DFT results

GeH<sub>4</sub> adsorbed on fluorinated anatase TiO<sub>2</sub>(101), with 5.2 terminal F and 5.2 bridging F per nm², adsorbed without dissociation, 0.86/nm² / r2SCAN+rVV10 / shortest nonbonded Ge···F distance between adsorbate Ge and surface F 3.35 Å / largest-magnitude change in Ge-H bond length on adsorption (signed) 0.003 Å